PBEsol+DMFT predicts that bcc Ru has a largest local d moment surviving at long times in the paramagnet of 0.368 μB, a largest instantaneous d-shell moment m_inst of 1.650 μB and a quasiparticle mass renormalization of 1.462.

PBEsol+DMFT predicts that orthorhombic VRb2Cl3F in Immm, #71 (remark: not the ground state) has a largest local d moment surviving at long times in the paramagnet of 2.969 μB and a largest instantaneous d-shell moment m_inst of 3.021 μB.

PBEsol+DMFT gives tetragonal LaNiGe2Sn in I4mm, #107 a largest local d moment surviving at long times in the paramagnet of 0.022 μB, a largest instantaneous d-shell moment m_inst of 0.972 μB and a quasiparticle mass renormalization of 1.051.

PBEsol+DMFT predicts that tetragonal Ti2LaSrO6 in I-42m, #121 has a largest local d moment surviving at long times in the paramagnet of 0.188 μB, a largest instantaneous d-shell moment m_inst of 1.264 μB and a quasiparticle mass renormalization of 1.378.

PBEsol+DMFT predicts that HfZrCo2As2 in P-4m2 has a largest local d moment surviving at long times in the paramagnet of 0.045 μB and a largest instantaneous d-shell moment m_inst of 1.345 μB.

PBEsol+DMFT gives Heusler AlPd2Zr ((001) biaxial strain, ε = +1%) a largest local d moment surviving at long times in the paramagnet of 0.004 μB, a largest instantaneous d-shell moment m_inst of 0.776 μB and a quasiparticle mass renormalization of 1.015.

PBEsol+DMFT gives V6CuAg3 in Amm2 a largest local d moment surviving at long times in the paramagnet of 0.317 μB, a largest instantaneous d-shell moment m_inst of 1.993 μB and a quasiparticle mass renormalization of 1.298.

PBEsol+DMFT gives cubic V in Im-3m, #229 a largest local d moment surviving at long times in the paramagnet of 0.340 μB, a largest instantaneous d-shell moment m_inst of 1.932 μB and a quasiparticle mass renormalization of 1.359.